1. TiMo$_7$ in No. 65, Nb$_{Mo}$ defect (site 1 of 4), Nb doping level: 7.14%: DFT-r2SCAN density of states within about 0.4 eV of the Fermi energy 0.563 states/eV per atom
2. BeGeAs$_2$ in No. 160, Se$_{As}$ defect (next to 1 Be and 3 Ge), substituted fraction x = 1/14: DFT (LDA) density of states within about 0.4 eV of the Fermi energy 0.125 states/eV per atom
3. ReO3-type MoO$_3$ in No. 221: AM05 density of states within about 0.4 eV of the Fermi energy 0.198 states/eV per atom
4. Nb$_2$W$_2$SSe$_7$ in No. 6: PBE+D3(BJ) density of states within about 0.4 eV of the Fermi energy 0.394 states/eV per atom
5. VO$_2$(R), Cl$_{O}$ defect, substituted fraction x = 1/16: DFT (LDA) density of states within about 0.4 eV of the Fermi energy 0.672 states/eV per atom
6. ordered Nb$_{0.5}$Ta$_{0.5}$Si in No. 25, As$_{Si}$ defect (next to 2 Nb, 6 Si and 4 Ta), As doping level: 6.25%: DFT-PBEsol density of states within about 0.4 eV of the Fermi energy 0.440 states/eV per atom
7. RuIrSi$_2$ in No. 123: DFT-r2SCAN density of states within about 0.4 eV of the Fermi energy 0.605 states/eV per atom
8. MoN in No. 194, Nb$_{Mo}$ defect (site 2 of 2), substituted fraction x = 1/16: WC density of states within about 0.4 eV of the Fermi energy 0.430 states/eV per atom
9. WAsI in No. 6: DFT (LDA) density of states within about 0.4 eV of the Fermi energy 0.509 states/eV per atom
10. SrPd2Ge2 in I4/mmm, La substituting for Sr, 1 in 5: DFT-r2SCAN density of states within about 0.4 eV of the Fermi energy 0.529 states/eV per atom
11. alpha-ZrSi in No. 62, Al$_{Si}$ defect, doped with 25% aluminum and biaxially strained by -1.6% in the (001) plane: DFT-PBEsol density of states within about 0.4 eV of the Fermi energy 0.376 states/eV per atom
12. HfCo$_2$ in No. 227: DFT-r2SCAN density of states within about 0.4 eV of the Fermi energy 0.714 states/eV per atom
13. Ti5Nb in P6/mmm: DFT-PBE density of states within about 0.4 eV of the Fermi energy 1.340 states/eV per atom
14. NbWSe$_2$Te$_2$ in No. 187, Nb$_{W}$ (q = 0) defect, periodic cell with 24 atoms: DFT-r2SCAN (remark: doubtful: the average over energy may be far from the value at the Fermi level itself, and can even change the other way) density of states within about 0.4 eV of the Fermi energy 0.604 states/eV per atom
15. HfTiSe2Te2 in P3m1, neutral Te-on-Se antisite (next to 3 Ti), 24-atom cell: rev-vdW-DF2 density of states within about 0.4 eV of the Fermi energy 0.312 states/eV per atom
16. A15 V3Au in Pm-3n: DFT-PBEsol (remark: doubtful) density of states within about 0.4 eV of the Fermi energy 1.391 states/eV per atom